crystal & symmetry & theory & result \\
\hline
VPO4·H2O & C2/c & r²SCAN+U & mean Bader basin volume (V) 8.1 Å³; mean Bader basin volume (H) 1.5 Å³; mean Bader basin volume (P) 2.7 Å³; mean Bader basin volume (O) 14.8 Å³ \\
CaMgBi3 & Pbcm & r²SCAN+rVV10 & mean Bader basin volume (Ca) 15.4 Å³; mean Bader basin volume (Mg) 8.0 Å³; mean Bader basin volume (Bi) 40.9 Å³ \\
NaLi2YSb2 & P-3m1 & r2SCAN & mean Bader basin volume (Na) 9.3 Å³; mean Bader basin volume (Li) 3.9 Å³; mean Bader basin volume (Y) 17.8 Å³; mean Bader basin volume (Sb) 51.0 Å³ \\
SrMg2F6 & P-31m & r2SCAN & mean Bader basin volume (Sr) 17.5 Å³; mean Bader basin volume (Mg) 4.4 Å³; mean Bader basin volume (F) 16.0 Å³ \\
Mg2In5 & C2/c & r2SCAN & mean Bader basin volume (Mg) 8.8 Å³; mean Bader basin volume (In) 30.7 Å³ \\
HfRhCu4 & F-43m & r2SCAN & mean Bader basin volume (Hf) 12.9 Å³; mean Bader basin volume (Rh) 18.2 Å³; mean Bader basin volume (Cu) 11.8 Å³ \\
MgNi7Sb2 & I4/mmm & r2SCAN & mean Bader basin volume (Mg) 4.8 Å³; mean Bader basin volume (Ni) 13.6 Å³; mean Bader basin volume (Sb) 20.0 Å³ \\
Y6PtO12 & R-3 & r2SCAN & mean Bader basin volume (Y) 12.4 Å³; mean Bader basin volume (Pt) 11.8 Å³; mean Bader basin volume (O) 14.2 Å³ \\
Li2MnOF3 & P41 & r²SCAN+U & mean Bader basin volume (Li) 3.0 Å³; mean Bader basin volume (Mn) 8.0 Å³; mean Bader basin volume (O) 14.6 Å³; mean Bader basin volume (F) 14.4 Å³ \\
C22H24O8 & P-1 & r²SCAN+rVV10 & mean Bader basin volume (C) 8.9 Å³; mean Bader basin volume (H) 5.9 Å³; mean Bader basin volume (O) 15.6 Å³ \\
Ti3VGa2 & Cmmm & r2SCAN & mean Bader basin volume (Ti) 12.2 Å³; mean Bader basin volume (V) 15.5 Å³; mean Bader basin volume (Ga) 20.8 Å³ \\
Sc2Pt4Al3 & Cmce & r2SCAN & mean Bader basin volume (Sc) 10.9 Å³; mean Bader basin volume (Pt) 27.4 Å³; mean Bader basin volume (Al) 5.8 Å³ \\
CoBr2·4H2O & P21/c & r²SCAN+U+rVV10 & mean Bader basin volume (Co) 9.9 Å³; mean Bader basin volume (O) 16.7 Å³; mean Bader basin volume (H) 2.2 Å³; mean Bader basin volume (Br) 37.2 Å³ \\
TaFe2Al5 & I4/mmm & r2SCAN & mean Bader basin volume (Ta) 23.9 Å³; mean Bader basin volume (Fe) 18.2 Å³; mean Bader basin volume (Al) 10.4 Å³ \\
C15H15ClN4O4 & P-1 & r²SCAN+rVV10 & mean Bader basin volume (C) 9.5 Å³; mean Bader basin volume (H) 5.7 Å³; mean Bader basin volume (O) 16.5 Å³; mean Bader basin volume (N) 11.7 Å³; mean Bader basin volume (Cl) 27.4 Å³ \\
La4AuPTe2 & P2/m & r²SCAN+rVV10 & mean Bader basin volume (La) 23.8 Å³; mean Bader basin volume (Au) 37.3 Å³; mean Bader basin volume (P) 33.5 Å³; mean Bader basin volume (Te) 41.9 Å³ \\